DFT results

Crystal, Space group, Functional, Calculated band gap [eV]
CSi3O8, P-4, vdW-DF-cx, 6.4